First-principles data

Q: What does PBE give for Ta₃VS₁₀ (#25)?
A: The E_f is -0.5 eV per atom.

Task: estimate the PW91 result for In₄P₂AsSb (#160) (remark: doubtful: it includes the strain energy of another functional's geometry).
Answer: E_f -0.2 eV per atom

Task: estimate the PET-MAD-S 1.6 (machine-learned potential) result for Pb2SbI (P3m1).
Answer: E_f -0.4 eV per atom

Task: estimate the revTPSS result for In6GaSbAs6 (R3m) (remark: doubtful: it includes the strain energy of another functional's geometry).
Answer: E_f -0.2 eV per atom

Q: What does r²SCAN give for GaAlP₂ (#156)?
A: The E_f is -0.6 eV per atom.

Q: What does PBE+D3(BJ) give for BiPSTe₂ (#160)?
A: The E_f is -0.1 eV per atom.

Task: estimate the rev-vdW-DF2 result for Sn₄S₃Se (#44).
Answer: E_f -0.6 eV per atom

Task: estimate the AM05 result for BaTiTe₃ (#194) (remark: doubtful: it includes the strain energy of another functional's geometry).
Answer: E_f -1.0 eV per atom

Q: What does PBE+U give for LiAgNi₂O₄ (#194)?
A: The E_f is -1.1 eV per atom.

Q: What does r2SCAN+D3(BJ) give for Al₂NP (#156)?
A: The E_f is -0.6 eV per atom.

Q: What does r2SCAN+rVV10 give for YScInN₃ (#156)?
A: The E_f is -1.4 eV per atom.

Q: What does PET-OMat-S (machine-learned potential) give for In₄Ga₄P₅As₃ (#8)?
A: The E_f is -0.3 eV per atom.